When BaYIn2(110) surface (No. 123) (13.8 Å film) is calculated with HSE06 (remark: doubtful: it includes the strain energy of another functional's geometry), the specific surface energy is 0.65 J m-2.

When CaSb(11-20) surface (No. 194) (14.2 Å film) is calculated with LDA (remark: doubtful: the k-mesh, or the interpolation on it, may be too coarse), the specific surface energy is 0.67 J m-2.

When Ru2O5(001) surface (No. 12) (9.7 Å film) is calculated with LDA (remark: doubtful: it includes the strain energy of another functional's geometry), the specific surface energy is 1.02 J m-2.

When Pt2Ni3Sn4(11-20) surface (No. 156) (4.2 Å film) is calculated with PET-OMat-S (machine-learned potential), the specific surface energy is 0.91 J m-2.

We ran r²SCAN on MoAs(11-20) surface (No. 187) (8.3 Å film) and found that its specific surface energy is 1.98 J m-2.

When CaPt2Ga2(100) surface (No. 139) (6.1 Å film) is calculated with r²SCAN, the specific surface energy is 1.06 J m-2.

We ran HSE06 on Sc6GeTe5(010) surface (No. 12) (6.1 Å film) (remark: doubtful: it includes the strain energy of another functional's geometry) and found that its specific surface energy is 0.62 J m-2.

When the (10-10) surface of KPbBi (P63mc) (12.1 Å film) is calculated with SevenNet-l3i5 (machine-learned potential), the specific surface energy is 0.25 J m-2.

When RhTaO4(001) surface (No. 13) (10.2 Å film) is calculated with BEEF-vdW (remark: doubtful: it includes the strain energy of another functional's geometry), the specific surface energy is 1.56 J m-2.

When MnCoB2(010) surface (No. 26) (11.9 Å film) is calculated with r²SCAN, the specific surface energy is 2.14 J m-2.

When the (11-20) surface of Ti2SnN (R3m) (6.1 Å film) is calculated with HSE06 (remark: doubtful: it includes the strain energy of another functional's geometry), the specific surface energy is 1.56 J m-2.

When MgTi2Pt2(100) surface (No. 127) (11.3 Å film) is calculated with GGA-PBEsol, the specific surface energy is 2.36 J m-2.

We ran vdW-DF2 on the (10-10) surface of Sc2Rh3Ga (P-3m1) (11.4 Å film) (remark: doubtful: it includes the strain energy of another functional's geometry) and found that its specific surface energy is 1.50 J m-2.

We ran GGA-PBEsol on the (0001) surface of W3Mo2 (R-3m) (4.5 Å film) and found that its specific surface energy is 3.75 J m-2.

We ran mBEEF on the (001) surface of Mg2Y (I41/amd) (13.8 Å film) (remark: doubtful: it includes the strain energy of another functional's geometry) and found that its specific surface energy is 0.84 J m-2.

When the (100) surface of Ti2Se (C2/m) (13.7 Å film) is calculated with mBEEF (remark: doubtful: it includes the strain energy of another functional's geometry), the specific surface energy is 0.91 J m-2.

We ran EAM (force field) on PtNi2Cu3(11-20) surface (No. 156) (6.5 Å film) and found that its specific surface energy is 2.06 J m-2.

When WTaAs3(100) surface (No. 12) (22.1 Å film) is calculated with PET-MAD-S 1.6 (machine-learned potential), the specific surface energy is 0.75 J m-2.

When Zr5C4(10-11) surface (No. 166) (8.6 Å film) is calculated with GGA-PBEsol, the specific surface energy is 3.33 J m-2.

We ran HSE06 on the (110) surface of V5Se4 (I4/m) (13.0 Å film) (remark: doubtful: it includes the strain energy of another functional's geometry) and found that its specific surface energy is 0.42 J m-2.

We ran vdW-DF3-opt2 on Y5PtAu4(110) surface (No. 123) (5.0 Å film) (remark: doubtful: it includes the strain energy of another functional's geometry) and found that its specific surface energy is 1.16 J m-2.

When Al5P2Sb3(100) surface (No. 119) (4.2 Å film) is calculated with r2SCAN+rVV10+SOC (remark: doubtful: it includes the strain energy of another functional's geometry), the specific surface energy is 0.69 J m-2.

When CaPd2SiP(100) surface (No. 107) (6.2 Å film) is calculated with GGA-PBEsol, the specific surface energy is 1.25 J m-2.

When LiLa2O3H(010) surface (No. 71) (3.7 Å film) is calculated with GGA-PBEsol, the specific surface energy is 0.86 J m-2.